Relaxed structures from a DFT study of Co on Zr's site in ZrO2 (P21/c)

They can include metastable forms, forms that only their symmetry keeps from distorting, and reference structures, such as a clean host or a free molecule. Many lattices were held, and may come from another functional. Learned potentials proposed many of the starting structures, and made any amorphous part.

A supercell with the defect (1 Co, 96 O and 47 Zr atoms, net moment 1 μB), relaxed in HSE06:
144
Lattice="-4.2917 -10.4497 -5.2508 4.2917 -10.4497 5.2508 -11.1685 5.2249 5.2802" pbc="T T T"
Zr -3.398 -10.266 -3.743
O -4.951 -9.102 -2.736
O -4.483 -6.559 -2.49
O -4.516 -11.767 -2.437
O -2.59 -4.295 -1.856
O -2.61 -14.782 -1.83
O -2.614 -9.552 -1.832
O -7.767 -9.535 -1.832
Zr -6.071 -10.668 -1.496
Zr -6.044 -5.441 -1.513
Zr -3.817 -13.288 -1.092
Zr -8.961 -8.055 -1.084
Zr -3.807 -8.067 -1.1
O -2.104 -17.403 -0.791
O -7.278 -12.152 -0.755
O -2.104 -12.171 -0.785
O -12.414 -6.933 -0.76
O -7.256 -6.922 -0.765
O -2.108 -6.924 -0.785
O -0.236 -19.747 -0.134
O -5.378 -14.416 -0.115
O -0.215 -14.421 -0.129
O -10.514 -9.18 -0.11
O -5.372 -9.175 -0.107
O -0.249 -9.173 -0.131
O -10.534 -3.961 -0.111
O -0.225 -3.975 -0.128
O -5.333 -3.923 -0.139
O -10.077 -6.496 0.14
O -4.926 -6.473 0.144
O -4.94 -11.726 0.162
O -2.996 -3.444 0.716
O -3.043 -13.967 0.798
O -8.187 -8.749 0.804
O -3.043 -8.73 0.803
O -13.365 -3.535 0.813
O -8.184 -3.528 0.793
Zr -1.331 -18.107 1.102
Zr -6.503 -12.851 1.125
Zr -1.345 -12.842 1.102
Zr -11.642 -7.626 1.122
Zr -6.484 -7.605 1.123
Zr -1.344 -7.597 1.101
Zr -11.669 -2.394 1.109
Zr -6.482 -2.388 1.105
Zr -1.273 -2.322 1.094
Zr -4.23 -15.465 1.538
Zr 0.903 -15.463 1.521
Zr -9.393 -10.238 1.539
Zr -4.251 -10.225 1.542
Zr 0.855 -10.211 1.494
Zr -9.399 -5.005 1.543
Zr 0.912 -4.995 1.521
Zr -4.217 -4.949 1.502
Zr -4.241 0.218 1.535
O -2.524 -16.59 1.847
O -2.532 -11.344 1.844
O -2.529 -6.09 1.824
O -2.531 -0.89 1.847
O -7.697 -11.364 1.869
O -12.809 -6.126 1.873
O -7.7 -6.142 1.875
O -7.691 -0.907 1.853
O -5.809 -14.342 2.513
O -0.633 -14.312 2.503
O -10.958 -9.135 2.522
O -5.807 -9.103 2.525
O -0.614 -9.093 2.517
O -10.958 -3.884 2.52
O -5.802 -3.878 2.502
O -0.636 -3.85 2.498
O -5.808 1.348 2.509
O -0.201 -11.767 2.745
O -5.372 -17.012 2.757
O -10.528 -11.861 2.767
O -5.364 -11.797 2.778
O -10.494 -6.583 2.779
O -5.356 -6.554 2.78
O -0.215 -6.56 2.76
O -10.519 -1.335 2.774
O -5.359 -1.338 2.76
O -8.653 -14.768 3.411
O -3.465 -14.771 3.417
O 1.75 -9.586 3.377
O -8.63 -9.549 3.439
O -3.468 -9.537 3.422
O -8.623 -4.314 3.425
O -3.457 -4.281 3.385
O -8.63 0.914 3.429
Zr -6.935 -15.903 3.742
Zr -12.072 -10.689 3.747
Zr -1.775 -10.671 3.743
Zr -12.083 -5.453 3.741
Zr -1.771 -5.437 3.727
Zr -6.94 -0.209 3.743
Zr -6.943 -10.7 3.765
Zr -6.929 -5.451 3.75
Zr -12.07 -0.222 3.757
Zr 0.548 -13.23 4.112
Zr -9.905 -13.368 4.2
Zr -4.677 -13.292 4.165
Zr -9.826 -8.066 4.175
Zr -4.683 -8.061 4.167
Zr 0.493 -8.051 4.168
Zr -9.838 -2.831 4.162
Zr -4.684 -2.83 4.17
Zr -9.87 2.439 4.213
O 2.349 -12.001 4.337
O -8.15 -12.177 4.492
O -2.969 -12.154 4.476
O -8.138 -6.91 4.532
O -2.976 -6.913 4.475
O -8.134 -1.709 4.487
O -1.089 -9.177 5.128
O -6.252 -9.181 5.16
O -6.249 -3.964 5.152
O -10.954 -11.752 5.407
O -5.797 -11.728 5.399
O -0.619 -11.709 5.372
O -10.944 -6.494 5.405
O -5.795 -6.517 5.442
O -0.621 -6.512 5.378
O -10.942 -1.277 5.406
O -5.803 -1.274 5.396
O -10.762 3.781 5.604
O -3.898 -8.75 6.038
O 1.234 -8.736 6.033
O -9.086 -3.522 6.046
O -9.066 -8.726 6.076
O -3.922 -3.537 6.052
O -9.014 1.657 6.051
Zr -7.353 -7.636 6.405
Zr -2.205 -7.616 6.362
Zr -7.384 -2.4 6.37
Zr -5.099 -10.225 6.807
Zr -5.144 -5.011 6.82
O -8.555 -11.346 7.113
O -3.447 -6.16 7.124
O -8.583 -6.106 7.139
O -8.567 -0.922 7.124
O -6.652 -9.078 7.784
O -6.817 -3.966 7.792
O -6.385 -6.476 8.116
Co -7.932 -5.388 8.695
